Computed values

## Al3InN3P [Amm2], fixed GaAl3N3P cell
HISS results
density of states N(E) averaged over approximately EF ± 0.2 eV: 0.012 states/eV per atom

## TaB [Cmcm], (001) plane strained biaxially by +1.6%
hybrid DFT (HSE06) results
density of states N(E) averaged over approximately EF ± 0.2 eV: 0.195 states/eV per atom
average vF: 7.083 10⁵ m/s
strain energy per atom: 10.86 meV per atom
⟨σ∥⟩ (tension positive): 9.447 GPa

## Sn4CdO5 [I-4m2], fixed CdZn4O5 cell
DFT (r2SCAN) results
density of states N(E) averaged over approximately EF ± 0.2 eV: 0.207 states/eV per atom

## Sn2Ru2LaCa [P4mm], (001) plane strained biaxially by +3%
mBEEF results
density of states N(E) averaged over approximately EF ± 0.2 eV: 0.548 states/eV per atom
strain energy per atom: 22.26 meV per atom
⟨σ∥⟩ (tension positive): 5.051 GPa